DFT results

[r²SCAN+rVV10] octamethylcyclotetrasiloxane adsorbed on α-cristobalite SiO2(101) with 4.9 single silanols per nm², coverage 0.61 × 10¹⁴ cm⁻², molecular state: minimum H-bond length, surface O-H···O (H···acceptor distance) = 1.84 Å, largest Δr(Si–O) upon adsorption = 0.020 Å, largest Δr(Si–C) upon adsorption = -0.013 Å